DFT results

SevenNet-0 (machine-learned potential) predicts that NaAlSn2O6 [R3] has a Hill shear modulus of 70.82 GPa, a Young's modulus (Voigt–Reuss–Hill average) of 182.2 GPa, an elastic constant C11 of 247.8 GPa, an elastic constant C12 of 112.7 GPa, an elastic constant C13 of 84.61 GPa and an elastic constant C33 of 227.2 GPa.

SevenNet-0 (machine-learned potential) predicts that Hf2TaGe2 [P4/mbm] has a Hill shear modulus of 45.38 GPa, a Young's modulus (Voigt–Reuss–Hill average) of 124.0 GPa, an elastic constant C11 of 221.4 GPa, an elastic constant C12 of 126.6 GPa, an elastic constant C13 of 123.8 GPa and an elastic constant C33 of 204.5 GPa.

HSE12 gives a (11-20)-oriented PtPd surface [P-6m2] (film thickness 9.5 Å) (remark: doubtful) an electronic density of states near the Fermi level (within about 0.2 eV) of 0.942 states/eV per atom.

HSE06 predicts that Mg substituting for In in Ba2In2O5 [C2/m] (1 in 8) has an a-axis lattice constant of 11.81 Å, a unit-cell parameter b of 4.297 Å, a c-axis lattice parameter of 6.360 Å, an avg. dopant–NN distance (5 neighbors) of 2.064 Å and a per-atom volume change ΔV/V0 of -1.199 %.